| Compound | Space group | System | Functional | Result |
|---|---|---|---|---|
| delafossite InAgO2 | R-3m | - | DFT (PBEsol) | GH 31.24 GPa; aggregate Young's modulus Y (VRH) 86.43 GPa; elastic stiffness c11 169.9 GPa; elastic stiffness c12 73.17 GPa; elastic stiffness c13 90.63 GPa |
| Al5Co4Zr | P4/mmm | - | MACE-MPA-0 (machine-learned potential) | GH 97.74 GPa; aggregate Young's modulus Y (VRH) 244.7 GPa; elastic stiffness c11 258.4 GPa; elastic stiffness c12 116.8 GPa; elastic stiffness c13 116.1 GPa; elastic stiffness c33 265.6 GPa |
| NaSrGeNbO6 | F-43m | - | DFT (PBEsol) | GH 114.4 GPa; aggregate Young's modulus Y (VRH) 285.8 GPa; elastic stiffness c11 353.3 GPa; elastic stiffness c12 108.7 GPa; elastic stiffness c44 109.3 GPa |
| ZrPbN2 | R-3m | on the lattice of CaZrN2 | DFT (r2SCAN) | GH 124.7 GPa; aggregate Young's modulus Y (VRH) 321.4 GPa; elastic stiffness c11 409.0 GPa; elastic stiffness c12 140.1 GPa; elastic stiffness c13 191.4 GPa |